Calculated properties

## gaseous SiEt(NMe2), name: (dimethylamido)(ethyl)silicon
ωB97M-V without VV10//ωB97X-D3(BJ) results
dipole moment μ: 2.01 D

## gaseous B(hmds)3, hmds: bis(trimethylsilyl)amido
PBE0-D3(BJ) results
μ: 0.00 D
E(HOMO): -6.95 eV
calculated E_gap (HOMO-LUMO): 6.64 eV
vibrational zero-point energy: 1835.4 kJ mol⁻¹
standard entropy S° at 298 K: 1031 J/(mol K)
calculated harmonic wavenumber of the strongest IR absorption band: 1184 1/cm

## gaseous ZrF3
PBE0-D3(BJ) results
μ: 0.00 D
E(HOMO): -5.88 eV
calculated E_gap (HOMO-LUMO): 3.57 eV
vibrational zero-point energy: 14.1 kJ mol⁻¹
standard entropy S° at 298 K: 312 J/(mol K)
calculated harmonic wavenumber of the strongest IR absorption band: 671 1/cm

## gaseous WOCl4(SMe2), name: tetrachloro(dimethyl sulfide)oxotungsten
ωB97M-V without VV10//ωB97X-D3(BJ) results
dipole moment μ: 4.51 D

## gaseous Ga2(OSiMe3)2Cl4, from the crystal with space group P21/c, 2 formula units per primitive cell, hypothetical packing copied from the Al analogue
rev-vdW-DF2 results
μ: 0.00 D
harmonic frequency of the softest vibrational mode: 18 1/cm
average Ga-Cl bond distance: 2.142 Å
average Ga-O bond distance: 1.922 Å
mean bridged Ga-Ga distance: 2.878 Å

## Zr + In system (two neutral atoms in free space), lowest state found, positive when the dipole vector (− to +) points toward In
scalar-relativistic r2SCAN results
dipole moment with the atoms 0.3 Å apart: -1.23 D
dipole moment with the atoms 0.35 Å apart: -2.87 D
dipole moment with the atoms 0.4 Å apart: 0.27 D
dipole moment with the atoms 0.45 Å apart: -0.96 D
dipole moment with the atoms 0.5 Å apart: -3.10 D
dipole moment with the atoms 0.6 Å apart: -4.29 D

## gaseous CH2(SiCl3)2, name: bis(trichlorosilyl)methane
ωB97M-V without VV10//ωB97X-D3(BJ) results
dipole moment μ: 1.28 D
isotropic static electronic polarizability: 20.3 Å3

## gaseous Al(CH3)ClI
PBE0-D3(BJ) results
molecular dipole moment: 1.88 D
HOMO energy (E_HOMO): -7.84 eV
calculated ΔE_HOMO-LUMO: 6.61 eV
E_ZPE: 100.0 kJ mol⁻¹
standard entropy S° at 298 K: 367 J/(mol K)

## gaseous WO(NH2NH)(OH)Cl2
ωB97X-D3(BJ) results
μ: 5.31 D

## gaseous AlCpCl2
PBE0-D3(BJ) results
μ: 4.01 D
E(HOMO): -7.51 eV
calculated E_gap (HOMO-LUMO): 6.57 eV
vibrational zero-point energy: 230.5 kJ mol⁻¹
standard entropy S° at 298 K: 387 J/(mol K)
calculated harmonic wavenumber of the strongest IR absorption band: 852 1/cm

## Sb + La system (two neutral atoms in free space), lowest state found, positive when the dipole vector (− to +) points toward La
scalar-relativistic r2SCAN results
dipole moment with the atoms 0.8 Å apart: -0.17 D
dipole moment with the atoms 0.9 Å apart: 1.34 D
dipole moment with the atoms 1 Å apart: 2.07 D
dipole moment with the atoms 1.1 Å apart: 3.46 D
dipole moment with the atoms 1.2 Å apart: 4.60 D
dipole moment with the atoms 1.3 Å apart: 5.18 D

## Ga + Sn system (two neutral atoms in free space), lowest state found, positive when the dipole vector (− to +) points toward Sn
scalar-relativistic r2SCAN results
dipole moment with the atoms 0.3 Å apart: -1.16 D
dipole moment with the atoms 0.35 Å apart: -1.23 D
dipole moment with the atoms 0.4 Å apart: -1.91 D
dipole moment with the atoms 0.45 Å apart: -0.31 D
dipole moment with the atoms 0.5 Å apart: -1.75 D
dipole moment with the atoms 0.6 Å apart: -2.46 D

## Ba + Hg system (two neutral atoms in free space), lowest state found, positive when the dipole vector (− to +) points toward Hg
scalar-relativistic r2SCAN results
dipole moment with the atoms 0.4 Å apart: -1.54 D
dipole moment with the atoms 0.45 Å apart: -2.43 D
dipole moment with the atoms 0.5 Å apart: -2.69 D
dipole moment with the atoms 0.6 Å apart: -2.47 D
dipole moment with the atoms 0.7 Å apart: -1.02 D
dipole moment with the atoms 0.8 Å apart: 2.16 D

## an isolated pair of neutral K and Co atoms, lowest electronic state found, positive if the Co end is positive
scalar-relativistic r2SCAN results
dipole moment with the atoms 0.5 Å apart: -2.66 D
dipole moment with the atoms 0.6 Å apart: -3.69 D
dipole moment with the atoms 0.7 Å apart: -2.70 D
dipole moment with the atoms 0.8 Å apart: -0.33 D
dipole moment with the atoms 0.9 Å apart: 1.42 D
dipole moment with the atoms 1 Å apart: 1.91 D

## gaseous HfF2Cl, name: chlorodifluorohafnium
ωB97M-V without VV10//ωB97X-D3(BJ) results
dipole moment μ: 0.08 D

## gaseous As(tBu)Cl2
PBE0-D3(BJ) results
μ: 3.03 D
E(HOMO): -7.37 eV
calculated E_gap (HOMO-LUMO): 6.08 eV
vibrational zero-point energy: 326.3 kJ mol⁻¹
standard entropy S° at 298 K: 413 J/(mol K)
calculated harmonic wavenumber of the strongest IR absorption band: 379 1/cm

## gaseous SiPh4
PBE0-D3(BJ) results
μ: 0.00 D
E(HOMO): -7.14 eV
calculated E_gap (HOMO-LUMO): 6.28 eV
vibrational zero-point energy: 961.6 kJ mol⁻¹
standard entropy S° at 298 K: 614 J/(mol K)
calculated harmonic wavenumber of the strongest IR absorption band: 724 1/cm

## gaseous Ga(vinyl)3, name: trivinylgallium
ωB97M-V without VV10//ωB97X-D3(BJ) results
dipole moment μ: 0.01 D

## an isolated pair of neutral V and Ge atoms, lowest electronic state found, positive if the Ge end is positive
scalar-relativistic r2SCAN results
dipole moment with the atoms 1.2 Å apart: -2.43 D
dipole moment with the atoms 1.3 Å apart: -3.09 D
dipole moment with the atoms 1.4 Å apart: -1.40 D
dipole moment with the atoms 1.5 Å apart: -0.97 D
dipole moment with the atoms 1.6 Å apart: -1.45 D
dipole moment with the atoms 1.8 Å apart: -2.23 D

## gaseous Ba(nacnac)2, nacnac: N,N'-dimethyl-2,4-pentanediiminato
PBE0-D3(BJ) results
μ: 2.90 D
E(HOMO): -4.73 eV
calculated E_gap (HOMO-LUMO): 4.09 eV
vibrational zero-point energy: 1005.4 kJ mol⁻¹
standard entropy S° at 298 K: 703 J/(mol K)
calculated harmonic wavenumber of the strongest IR absorption band: 1544 1/cm

## Ca + Rb system (two neutral atoms in free space), lowest state found, positive when the dipole vector (− to +) points toward Rb
scalar-relativistic r2SCAN results
dipole moment with the atoms 2 Å apart: 2.13 D
dipole moment with the atoms 2.2 Å apart: 3.35 D
dipole moment with the atoms 2.4 Å apart: 4.15 D
dipole moment with the atoms 2.6 Å apart: 4.65 D
dipole moment with the atoms 2.8 Å apart: 4.98 D
dipole moment with the atoms 3 Å apart: 5.24 D

## Zr + Os system (two neutral atoms in free space), lowest state found, positive when the dipole vector (− to +) points toward Os
scalar-relativistic r2SCAN results
dipole moment with the atoms 0.35 Å apart: -1.20 D
dipole moment with the atoms 0.4 Å apart: -3.73 D
dipole moment with the atoms 0.45 Å apart: -3.47 D
dipole moment with the atoms 0.5 Å apart: -1.25 D
dipole moment with the atoms 0.6 Å apart: -3.33 D
dipole moment with the atoms 0.7 Å apart: -5.13 D

## K + Os system (two neutral atoms in free space), lowest state found, positive when the dipole vector (− to +) points toward Os
scalar-relativistic r2SCAN results
dipole moment with the atoms 2.2 Å apart: -6.31 D
dipole moment with the atoms 2.4 Å apart: -6.77 D

## F + Ge system (two neutral atoms in free space), lowest state found, positive when the dipole vector (− to +) points toward Ge
scalar-relativistic r2SCAN results
dipole moment with the atoms 0.45 Å apart: 1.45 D
dipole moment with the atoms 0.5 Å apart: 0.09 D
dipole moment with the atoms 0.6 Å apart: 0.70 D
dipole moment with the atoms 0.7 Å apart: -3.89 D
dipole moment with the atoms 0.8 Å apart: -3.45 D
dipole moment with the atoms 0.9 Å apart: -2.94 D

## Mn + As system (two neutral atoms in free space), lowest state found, positive when the dipole vector (− to +) points toward As
scalar-relativistic r2SCAN results
dipole moment with the atoms 1.2 Å apart: 0.91 D
dipole moment with the atoms 1.3 Å apart: -0.18 D
dipole moment with the atoms 1.4 Å apart: -0.97 D
dipole moment with the atoms 1.5 Å apart: -1.56 D
dipole moment with the atoms 1.6 Å apart: -2.05 D
dipole moment with the atoms 1.8 Å apart: -2.81 D

## gaseous C12H32GeN4 (SMILES CC(C)[NH][Ge]([NH]C(C)C)([NH]C(C)C)[NH]C(C)C), from the crystal with space group C2, 1 formula unit per primitive cell, hypothetical packing copied from the Si analogue
rev-vdW-DF2 results
μ: 0.01 D
average Ge-N bond distance: 1.842 Å

## gaseous Mg(C13H25N2)2 (C13H25N2 has SMILES CC(=CC(C)=NC(C)(C)C)[N-]C(C)(C)C), from the crystal with space group P21/c, 4 formula units per primitive cell
rev-vdW-DF2 results
μ: 0.02 D
average Mg-N bond distance: 2.088 Å

## an isolated pair of neutral H and Rb atoms, lowest electronic state found, positive if the Rb end is positive
scalar-relativistic r2SCAN results
dipole moment with the atoms 0.05 Å apart: 0.50 D
dipole moment with the atoms 0.07 Å apart: 0.50 D
dipole moment with the atoms 0.1 Å apart: 0.50 D
dipole moment with the atoms 0.125 Å apart: 0.64 D
dipole moment with the atoms 0.15 Å apart: 0.83 D
dipole moment with the atoms 0.2 Å apart: 1.01 D

## gaseous Zn(Me)2, from the crystal with space group P21/c, 4 formula units per primitive cell
rev-vdW-DF2 results
μ: 0.00 D
harmonic frequency of the softest vibrational mode: 12 1/cm
average Zn-C bond distance: 1.932 Å

## gaseous GeMe3(SH)
PBE0-D3(BJ) results
μ: 2.18 D
E(HOMO): -6.87 eV
calculated E_gap (HOMO-LUMO): 6.48 eV
vibrational zero-point energy: 313.2 kJ mol⁻¹
standard entropy S° at 298 K: 404 J/(mol K)
calculated harmonic wavenumber of the strongest IR absorption band: 847 1/cm

## Rh + Tl system (two neutral atoms in free space), lowest state found, positive when the dipole vector (− to +) points toward Tl
scalar-relativistic r2SCAN results
dipole moment with the atoms 0.4 Å apart: 0.08 D
dipole moment with the atoms 0.45 Å apart: -2.94 D
dipole moment with the atoms 0.5 Å apart: -6.04 D
dipole moment with the atoms 0.6 Å apart: 2.45 D
dipole moment with the atoms 0.7 Å apart: 1.81 D
dipole moment with the atoms 0.8 Å apart: 1.71 D

## gaseous Ru(nacnac)2, nacnac: N,N'-dimethyl-2,4-pentanediiminato
PBE0-D3(BJ) results
remark: a ground state's spin is unsure
μ: 0.10 D
E(HOMO): -4.27 eV
calculated E_gap (HOMO-LUMO): 3.63 eV
vibrational zero-point energy: 1021.8 kJ mol⁻¹
standard entropy S° at 298 K: 639 J/(mol K)
calculated harmonic wavenumber of the strongest IR absorption band: 3016 1/cm